Relaxed structures from a DFT study of Ti on Ga's site at the threading mixed (a+c) dislocation in GaN (P63mc)

They can include metastable forms and reference structures, such as a clean host or a free molecule. Learned potentials proposed many of the starting structures, and made any amorphous part.

The defect in the dipole's cell (Ga335N336Ti, charge +1), relaxed in r2SCAN:
672
Lattice="19.2073 -19.3712 2.4399 18.9034 19.3712 -3.2153 0 0 10.3674" pbc="T T T"
N 16.952 12.001 -1.852
N 21.711 9.212 -1.774
N 23.341 11.992 -1.79
N 15.548 14.845 -1.78
N 20.175 11.981 -1.749
Ga 13.666 10.165 -1.56
N 18.777 14.759 -1.643
N 21.945 14.758 -1.628
Ga 28.038 7.447 -1.509
Ga 26.45 10.161 -1.373
N 20.651 17.536 -1.415
N 17.483 17.581 -1.405
Ga 16.893 10.114 -1.272
Ga 15.338 12.94 -1.298
Ga 24.911 7.422 -1.202
Ga 23.302 10.155 -1.178
Ga 24.944 12.913 -1.183
Ga 26.616 4.714 -1.126
Ga 18.546 7.348 -1.141
Ga 21.757 7.385 -1.085
Ga 20.119 10.127 -1.144
Ga 18.587 12.889 -1.112
Ga 21.785 12.902 -1.082
Ga 17.273 15.709 -0.953
Ga 20.333 4.612 -0.914
Ga 23.508 4.645 -0.939
Ga 20.405 15.673 -0.919
Ga 28.591 2.086 -0.788
Ga 25.454 1.913 -0.696
Ga 19.125 18.465 -0.687
Ga 35.348 0.987 -0.608
Ga 32.205 1.257 -0.589
Ga 19.138 1.823 -0.626
Ga 22.296 1.866 -0.635
Ga 30.303 -0.516 -0.469
N 32.566 4.78 -0.374
Ga 24.2 -0.886 -0.331
Ga 27.331 -0.803 -0.343
N 7.082 4.641 -0.282
Ga 12.851 0.539 -0.128
Ga 34.169 3.789 -0.105
N 10.355 4.578 -0.117
N 8.86 7.397 -0.072
Ga 26.141 -3.631 0.006
Ga 9.887 0.842 0.03
Ga 6.74 0.913 0.042
Ga 29.331 -3.532 0.142
Ga 3.58 0.922 0.06
N 10.519 10.211 0.082
N 12.117 7.33 0.211
Ga 16.784 -3.8 0.311
Ga 5.448 3.697 0.265
Ga 8.657 3.665 0.329
N 29.548 4.799 0.266
N 13.713 4.414 0.395
Ga 7.208 6.469 0.448
N 27.976 7.469 0.431
N 13.72 10.191 0.413
Ga 11.928 3.576 0.553
Ga 10.427 6.414 0.632
N 15.326 7.289 0.587
N 26.404 10.182 0.571
Ga 31.211 -6.322 0.669
N 12.199 -4.774 0.72
Ga 31.185 4.094 0.714
N 24.889 7.416 0.744
N 16.917 10.124 0.694
N 15.384 12.977 0.67
Ga 15.392 -6.589 0.828
N 26.591 4.688 0.815
N 18.564 7.331 0.822
N 20.116 10.134 0.813
N 23.278 10.166 0.772
N 18.579 12.918 0.848
N 24.896 12.946 0.765
N 10.64 -7.44 0.88
N 17.128 4.507 0.925
Ga 29.602 6.608 0.882
N 21.759 7.373 0.869
Ga 12.077 9.207 0.854
N 21.754 12.928 0.872
N 33.537 -1.589 1.049
N 20.362 4.581 1.046
N 23.522 4.62 1.012
Ga 13.671 6.289 1.011
N 17.167 15.729 0.999
N 20.344 15.706 1.035
Ga 28.016 9.274 1.058
Ga 13.698 12.057 1.06
N 7.551 -7.39 1.234
Ga 13.841 -4.065 1.18
N 28.652 2.008 1.162
Ga 15.276 9.173 1.187
Ga 12.273 -6.586 1.33
N 9.228 -4.668 1.265
N 32.252 1.335 1.35
N 16.012 1.636 1.35
N 19.168 1.78 1.333
N 22.332 1.832 1.322
N 25.498 1.871 1.263
Ga 26.499 6.532 1.313
Ga 24.879 9.248 1.341
N 19.064 18.497 1.265
N 30.306 -0.526 1.45
N 35.382 1.063 1.351
Ga 28.189 3.836 1.408
Ga 16.951 6.4 1.403
Ga 18.513 9.195 1.407
Ga 16.946 11.971 1.362
Ga 23.346 11.989 1.444
Ga 10.689 -9.241 1.497
N 6.169 -4.61 1.497
Ga 33.575 -3.373 1.537
Ga 20.189 6.448 1.548
Ga 23.37 6.477 1.519
Ga 21.719 9.222 1.457
Ga 20.168 11.971 1.478
Ga 15.524 14.768 1.492
N 11.205 -1.986 1.56
N 24.238 -0.925 1.624
N 27.373 -0.853 1.605
Ga 15.611 3.506 1.588
Ga 18.742 14.738 1.593
Ga 21.924 14.743 1.605
N 8.066 -1.85 1.683
N 14.764 -1.365 1.701
N 17.9 -1.059 1.718
N 21.077 -0.966 1.656
Ga 18.81 3.651 1.743
Ga 25.134 3.731 1.681
Ga 9.165 -6.506 1.777
Ga 10.832 -3.824 1.846
N 4.909 -1.833 1.765
Ga 35.215 -0.789 1.793
N 12.834 0.569 1.801
Ga 21.995 3.696 1.767
N 34.143 3.872 1.829
Ga 17.463 17.545 1.823
Ga 20.626 17.515 1.815
N 23.019 -3.712 1.933
Ga 32.112 -0.56 1.93
N 19.865 -3.752 2.012
N 26.222 -3.67 1.968
N 3.605 0.945 2.014
N 6.765 0.941 1.996
N 9.902 0.883 1.981
Ga 23.967 0.95 2.041
Ga 27.157 1.035 1.986
Ga 30.369 1.509 2.042
N 23.073 -14.724 2.125
Ga 7.775 -3.709 2.134
N 29.5 -3.55 2.094
Ga 17.67 0.827 2.101
Ga 20.804 0.909 2.074
N 19.904 -14.72 2.198
N 24.827 -11.969 2.246
N 21.615 -6.489 2.179
N 24.808 -6.459 2.153
N 16.765 -3.884 2.248
Ga 14.655 0.576 2.247
Ga 33.858 2.026 2.151
N 5.473 3.721 2.222
N 21.629 -11.98 2.268
N 23.264 -9.226 2.252
N 26.482 -9.197 2.305
N 28.049 -6.395 2.291
Ga 4.65 -3.692 2.26
Ga 29.05 -1.665 2.336
N 8.689 3.701 2.291
N 16.783 -14.658 2.394
N 18.472 -11.97 2.433
N 20.088 -9.248 2.354
N 18.467 -6.54 2.365
Ga 19.55 -1.886 2.433
Ga 22.708 -1.84 2.374
Ga 25.872 -1.788 2.365
Ga 12.882 -1.404 2.403
Ga 9.713 -1.003 2.384
N 7.231 6.488 2.408
Ga 19.622 -18.445 2.542
Ga 16.389 -2.037 2.528
Ga 3.37 -0.92 2.5
Ga 6.534 -0.929 2.454
N 11.964 3.599 2.513
N 31.061 3.747 2.526
N 16.932 -9.258 2.616
N 10.464 6.433 2.599
Ga 21.482 -15.68 2.731
N 31.341 -6.265 2.657
Ga 21.48 -4.624 2.679
Ga 24.651 -4.585 2.651
Ga 11.569 1.7 2.712
Ga 8.393 1.819 2.725
Ga 2.063 1.854 2.745
Ga 5.224 1.853 2.716
Ga 18.342 -15.668 2.849
N 15.332 -11.938 2.753
Ga 23.228 -7.372 2.831
N 15.334 -6.561 2.766
Ga 27.918 -4.491 2.751
N 29.542 6.535 2.821
N 12.116 9.201 2.827
Ga 20.062 -12.915 2.944
Ga 23.223 -12.906 2.851
Ga 21.692 -10.153 2.933
Ga 24.869 -10.126 2.901
Ga 20.081 -7.411 2.943
Ga 26.431 -7.326 2.878
Ga 18.38 -4.686 2.851
Ga 7.103 4.614 2.939
Ga 32.667 4.684 2.876
Ga 28.077 -10.114 3.023
N 13.782 -9.242 3.008
N 13.723 -3.779 2.997
N 13.733 6.301 2.989
N 27.967 9.24 2.999
N 13.719 12.074 3.037
Ga 18.548 -10.162 3.116
Ga 29.665 -7.268 3.105
Ga 10.362 4.532 3.096
Ga 8.847 7.376 3.144
Ga 16.937 -12.882 3.182
N 12.2 -11.897 3.2
Ga 16.962 -7.441 3.23
N 15.305 9.176 3.159
N 12.21 -6.529 3.269
Ga 15.313 -4.722 3.323
Ga 31.387 -4.426 3.346
N 33.189 -3.514 3.348
N 28.095 3.737 3.348
N 26.445 6.484 3.257
N 24.851 9.23 3.287
Ga 10.48 10.185 3.288
N 16.958 11.995 3.33
Ga 15.409 -10.143 3.445
N 10.633 -9.209 3.438
N 16.976 6.382 3.368
Ga 12.078 7.297 3.42
N 18.524 9.195 3.368
N 21.711 9.213 3.41
N 20.174 11.983 3.435
N 23.341 11.993 3.394
N 15.519 14.836 3.438
N 15.538 3.522 3.522
Ga 29.692 4.744 3.511
N 20.178 6.426 3.505
N 23.336 6.445 3.469
Ga 13.828 -12.799 3.596
N 25.069 3.676 3.628
Ga 13.753 4.417 3.633
Ga 13.673 10.161 3.624
N 18.75 14.766 3.551
N 21.935 14.76 3.558
Ga 13.836 -7.446 3.666
N 9.103 -6.464 3.72
N 35.139 -0.8 3.738
N 18.765 3.621 3.7
N 21.945 3.654 3.721
Ga 28.038 7.448 3.675
N 10.735 -3.739 3.781
Ga 15.292 7.288 3.798
Ga 26.45 10.161 3.811
N 20.645 17.536 3.77
N 17.473 17.572 3.778
Ga 12.262 -10.107 3.867
N 32.097 -0.572 3.858
N 27.092 0.972 3.946
Ga 16.895 10.112 3.913
Ga 15.346 12.931 3.894
Ga 12.349 -4.729 3.967
N 17.621 0.788 4.05
N 20.751 0.86 4.027
N 23.906 0.896 3.996
N 30.299 1.354 3.98
Ga 18.547 7.347 4.043
Ga 24.911 7.422 3.982
Ga 20.119 10.128 4.04
Ga 23.302 10.156 4.006
Ga 24.943 12.914 4.001
Ga 10.707 -7.418 4.125
N 7.705 -3.659 4.08
N 33.849 2.092 4.1
Ga 17.081 4.555 4.139
Ga 26.616 4.715 4.058
Ga 21.757 7.385 4.099
Ga 18.585 12.892 4.072
Ga 21.784 12.904 4.102
N 4.59 -3.651 4.211
N 14.618 0.549 4.179
Ga 23.509 4.645 4.245
Ga 17.198 15.702 4.227
N 22.66 -1.891 4.328
N 25.827 -1.845 4.32
N 28.981 -1.764 4.298
Ga 33.502 -1.679 4.305
N 12.826 -1.326 4.339
N 9.652 -0.95 4.343
Ga 20.334 4.611 4.27
Ga 20.386 15.673 4.264
N 19.5 -1.94 4.387
N 6.472 -0.883 4.409
Ga 28.592 2.088 4.397
N 19.645 -18.413 4.498
Ga 7.578 -7.388 4.476
Ga 9.258 -4.692 4.509
N 16.387 -2.115 4.478
N 3.311 -0.88 4.453
Ga 22.299 1.865 4.548
Ga 25.458 1.911 4.487
Ga 19.109 18.457 4.495
N 21.432 -4.665 4.631
N 24.625 -4.621 4.609
Ga 35.357 0.997 4.588
Ga 32.207 1.27 4.596
Ga 15.987 1.711 4.572
Ga 19.139 1.822 4.557
N 21.499 -15.657 4.684
Ga 6.163 -4.625 4.734
N 27.903 -4.545 4.728
Ga 30.313 -0.511 4.71
N 11.504 1.786 4.67
N 2.009 1.891 4.697
N 5.177 1.892 4.67
N 8.351 1.867 4.681
N 18.349 -15.63 4.798
N 23.232 -12.89 4.805
N 23.21 -7.388 4.786
N 26.439 -7.343 4.842
N 18.305 -4.743 4.795
Ga 11.153 -2.073 4.794
Ga 27.353 -0.81 4.833
N 32.567 4.783 4.811
N 20.055 -12.898 4.893
N 21.678 -10.151 4.883
N 24.875 -10.123 4.859
N 20.038 -7.431 4.89
Ga 8.035 -1.883 4.911
Ga 14.734 -1.284 4.938
Ga 17.88 -0.998 4.94
Ga 21.051 -0.927 4.882
Ga 24.21 -0.888 4.852
N 7.082 4.64 4.901
N 28.103 -10.115 4.987
Ga 4.882 -1.854 4.995
N 16.907 -12.859 5.123
N 18.512 -10.162 5.06
N 29.707 -7.294 5.079
Ga 12.852 0.538 5.055
Ga 34.171 3.794 5.08
N 10.355 4.576 5.067
N 8.858 7.391 5.11
N 16.894 -7.473 5.172
Ga 19.851 -3.712 5.245
Ga 22.994 -3.678 5.158
Ga 26.19 -3.632 5.177
Ga 9.888 0.841 5.214
Ga 3.581 0.922 5.244
Ga 6.741 0.913 5.225
Ga 18.121 -17.484 5.264
N 15.196 -4.814 5.26
N 31.273 -4.397 5.291
N 10.512 10.195 5.259
Ga 19.961 -14.747 5.434
Ga 23.112 -14.749 5.355
N 15.352 -10.163 5.386
Ga 21.614 -6.462 5.411
Ga 24.789 -6.433 5.38
Ga 29.448 -3.533 5.383
Ga 5.448 3.696 5.448
N 12.117 7.327 5.394
N 13.757 -12.848 5.536
Ga 21.66 -11.988 5.502
Ga 24.837 -11.977 5.472
Ga 23.27 -9.216 5.481
Ga 26.466 -9.193 5.526
Ga 28.01 -6.379 5.51
Ga 16.786 -3.8 5.495
Ga 8.657 3.664 5.513
N 29.547 4.8 5.45
Ga 16.86 -14.7 5.635
Ga 20.115 -9.238 5.591
N 13.761 -7.482 5.606
Ga 18.489 -6.511 5.606
N 13.714 4.412 5.579
Ga 7.207 6.465 5.631
N 27.976 7.47 5.615
N 13.719 10.184 5.598
Ga 18.525 -11.984 5.672
Ga 11.928 3.574 5.737
N 12.199 -10.139 5.806
Ga 10.426 6.411 5.816
N 15.327 7.288 5.771
N 26.404 10.183 5.755
Ga 16.979 -9.267 5.857
Ga 31.259 -6.313 5.86
N 12.2 -4.774 5.904
Ga 31.184 4.096 5.897
N 24.889 7.416 5.928
N 16.916 10.126 5.879
N 24.895 12.946 5.949
N 15.374 12.972 5.86
Ga 15.396 -11.972 5.994
Ga 15.393 -6.588 6.011
N 26.592 4.687 6
N 18.564 7.332 6.006
Ga 12.075 9.202 6.038
N 20.115 10.134 5.997
N 23.278 10.166 5.956
N 18.575 12.916 6.031
N 10.64 -7.439 6.064
N 17.128 4.507 6.109
Ga 29.601 6.609 6.066
N 21.759 7.374 6.053
N 21.753 12.928 6.056
N 20.361 4.581 6.23
N 23.522 4.62 6.196
Ga 13.671 6.288 6.195
Ga 28.016 9.274 6.242
N 17.14 15.727 6.182
N 20.335 15.705 6.218
Ga 13.839 -9.27 6.252
N 33.508 -1.654 6.252
N 28.652 2.005 6.347
Ga 13.696 12.046 6.255
Ga 12.268 -11.932 6.443
N 7.551 -7.39 6.418
N 9.227 -4.668 6.448
Ga 13.842 -4.065 6.363
N 25.496 1.872 6.446
Ga 15.276 9.172 6.371
N 19.055 18.494 6.448
Ga 12.273 -6.585 6.514
Ga 33.191 -3.528 6.478
N 35.371 1.031 6.544
N 32.248 1.322 6.535
N 16.012 1.636 6.533
N 19.167 1.78 6.517
N 22.332 1.832 6.506
Ga 26.499 6.532 6.497
Ga 24.879 9.248 6.525
Ga 16.94 11.977 6.548
N 30.299 -0.542 6.633
Ga 28.189 3.835 6.592
Ga 16.951 6.399 6.586
Ga 18.512 9.197 6.59
Ga 21.719 9.222 6.64
Ga 23.345 11.989 6.627
Ga 15.452 14.802 6.606
Ga 10.689 -9.241 6.68
N 6.166 -4.609 6.681
N 11.204 -1.986 6.744
Ga 20.189 6.449 6.732
Ga 23.37 6.477 6.703
Ga 20.166 11.972 6.661
N 21.075 -0.966 6.839
N 24.234 -0.925 6.807
N 27.362 -0.853 6.784
Ga 15.61 3.507 6.771
Ga 18.724 14.74 6.762
Ga 21.918 14.744 6.786
N 8.065 -1.85 6.867
N 4.906 -1.833 6.949
N 14.763 -1.365 6.884
N 17.9 -1.059 6.901
Ga 18.81 3.651 6.926
Ga 25.133 3.732 6.864
Ga 9.164 -6.505 6.961
Ga 10.832 -3.824 7.03
Ga 35.173 -0.843 6.971
N 12.834 0.569 6.984
Ga 21.995 3.697 6.95
N 34.142 3.863 7.012
Ga 17.451 17.539 6.998
Ga 20.62 17.514 6.996
N 23.016 -3.711 7.114
N 26.211 -3.673 7.138
Ga 32.11 -0.579 7.105
N 18.062 -17.45 7.216
N 19.864 -3.751 7.195
N 3.603 0.943 7.198
N 6.764 0.94 7.179
N 9.902 0.883 7.165
Ga 23.965 0.951 7.224
Ga 27.152 1.037 7.168
Ga 30.369 1.502 7.227
N 23.073 -14.724 7.309
N 24.806 -6.461 7.338
Ga 7.773 -3.709 7.318
N 29.468 -3.561 7.348
Ga 17.669 0.828 7.284
Ga 20.803 0.909 7.257
Ga 33.856 2.014 7.332
N 19.906 -14.718 7.382
N 24.826 -11.971 7.429
N 23.264 -9.227 7.435
N 21.615 -6.489 7.362
N 16.764 -3.884 7.431
Ga 4.645 -3.692 7.444
Ga 14.655 0.576 7.43
N 5.471 3.719 7.406
N 21.629 -11.98 7.452
N 20.088 -9.248 7.538
N 26.48 -9.202 7.487
N 18.467 -6.54 7.549
N 28.044 -6.404 7.477
Ga 25.861 -1.789 7.546
Ga 29.018 -1.649 7.523
N 8.688 3.699 7.475
N 16.785 -14.655 7.578
N 18.473 -11.968 7.617
Ga 19.548 -1.885 7.616
Ga 22.704 -1.84 7.557
Ga 12.882 -1.404 7.587
Ga 9.712 -1.003 7.568
Ga 6.532 -0.93 7.638
N 7.228 6.483 7.591
Ga 19.626 -18.443 7.728
Ga 16.389 -2.037 7.712
Ga 3.365 -0.921 7.684
N 11.964 3.599 7.696
N 31.061 3.743 7.709
N 16.932 -9.258 7.799
Ga 24.639 -4.586 7.831
N 10.463 6.431 7.782
Ga 21.483 -15.679 7.915
N 15.332 -11.937 7.937
N 15.334 -6.561 7.95
N 31.326 -6.311 7.851
Ga 21.477 -4.624 7.862
Ga 27.854 -4.504 7.944
Ga 11.568 1.7 7.896
Ga 8.392 1.818 7.908
Ga 2.059 1.851 7.928
Ga 5.222 1.851 7.899
Ga 18.345 -15.665 8.035
Ga 23.222 -12.907 8.035
Ga 23.226 -7.374 8.015
Ga 18.38 -4.685 8.034
N 29.542 6.534 8.004
N 12.111 9.199 8.011
Ga 20.063 -12.914 8.128
Ga 21.691 -10.153 8.117
Ga 24.866 -10.129 8.085
Ga 20.081 -7.411 8.127
Ga 26.424 -7.335 8.063
Ga 7.101 4.611 8.123
Ga 32.667 4.679 8.059
Ga 28.071 -10.124 8.205
N 13.782 -9.241 8.192
N 13.723 -3.778 8.181
N 13.733 6.301 8.173
N 27.967 9.24 8.183
N 13.699 12.087 8.225
Ga 18.548 -10.161 8.3
Ga 29.645 -7.304 8.302
Ga 10.361 4.531 8.28
Ga 8.843 7.369 8.329
N 15.301 9.181 8.343
Ga 16.938 -12.88 8.366
N 12.199 -11.896 8.384
Ga 16.962 -7.441 8.413
Ti 31.185 -4.407 8.366
N 33.051 -3.584 8.441
N 26.445 6.484 8.441
N 12.21 -6.528 8.453
Ga 15.312 -4.722 8.506
N 28.095 3.736 8.532
N 24.851 9.229 8.471
Ga 10.466 10.168 8.478
Ga 15.409 -10.142 8.629
N 10.633 -9.208 8.621
N 16.974 6.383 8.552
Ga 12.077 7.296 8.604
N 18.522 9.197 8.552
N 15.537 3.522 8.705
Ga 29.693 4.743 8.695
N 20.177 6.427 8.689
N 23.336 6.445 8.653
Ga 13.828 -12.797 8.78
Ga 13.836 -7.445 8.85
N 25.068 3.677 8.811
Ga 13.753 4.417 8.816
N 9.103 -6.464 8.904
N 35.117 -0.822 8.92
N 18.764 3.622 8.884
N 21.944 3.655 8.904
N 10.734 -3.738 8.965
N 32.083 -0.59 9.042
Ga 15.291 7.29 8.982
Ga 12.262 -10.106 9.051
N 27.086 0.974 9.128
Ga 12.348 -4.728 9.15
N 17.619 0.788 9.233
N 20.749 0.861 9.21
N 23.902 0.898 9.18
N 30.297 1.347 9.163
Ga 10.706 -7.417 9.308
N 7.703 -3.659 9.264
N 33.843 2.086 9.28
Ga 17.08 4.555 9.322
N 4.586 -3.652 9.395
Ga 33.474 -1.728 9.45
N 14.617 0.549 9.363
N 22.651 -1.891 9.511
N 25.811 -1.844 9.501
N 28.951 -1.748 9.478
N 12.825 -1.326 9.522
N 9.651 -0.95 9.527
N 19.496 -1.94 9.571
N 3.307 -0.881 9.637
N 6.47 -0.883 9.593
N 19.642 -18.419 9.683
Ga 7.577 -7.388 9.659
Ga 9.257 -4.692 9.692
N 16.385 -2.115 9.662
N 21.42 -4.667 9.814
N 24.593 -4.625 9.789
Ga 15.986 1.711 9.756
N 21.497 -15.66 9.868
Ga 6.161 -4.624 9.917
N 27.797 -4.557 9.904
N 11.503 1.786 9.854
N 2.006 1.889 9.881
N 5.175 1.892 9.854
N 8.35 1.868 9.865
N 18.345 -15.64 9.983
N 23.229 -12.893 9.989
N 24.87 -10.127 10.042
N 23.203 -7.392 9.969
N 26.422 -7.354 10.025
N 18.301 -4.744 9.979
Ga 11.152 -2.073 9.978
N 20.053 -12.902 10.077
N 21.675 -10.154 10.067
N 20.034 -7.433 10.074
N 30.932 -4.593 10.13
Ga 8.034 -1.883 10.094
Ga 14.733 -1.284 10.122
Ga 17.877 -0.997 10.124
Ga 21.046 -0.926 10.066
N 18.511 -10.164 10.244
N 28.092 -10.128 10.17
Ga 4.88 -1.854 10.178
N 16.906 -12.863 10.307
N 29.67 -7.335 10.268
Ga 22.977 -3.678 10.344
Ga 18.11 -17.498 10.446
N 16.893 -7.474 10.356
N 15.194 -4.815 10.444
Ga 19.845 -3.712 10.429
Ga 23.11 -14.751 10.539
Ga 19.958 -14.752 10.617
N 15.352 -10.164 10.57
Ga 21.61 -6.464 10.595
Ga 24.779 -6.435 10.563
N 13.757 -12.851 10.72
Ga 21.658 -11.991 10.685
Ga 24.834 -11.981 10.656
Ga 23.266 -9.218 10.665
Ga 26.46 -9.2 10.71
Ga 27.987 -6.384 10.691
Ga 16.858 -14.705 10.819
Ga 20.113 -9.24 10.775
N 13.76 -7.482 10.79
Ga 18.486 -6.512 10.79
Ga 18.523 -11.986 10.856
N 12.199 -10.14 10.99
Ga 16.978 -9.268 11.041
Ga 15.396 -11.974 11.178
Ga 13.839 -9.271 11.436
Ga 12.268 -11.934 11.627
N 18.055 -17.456 12.398
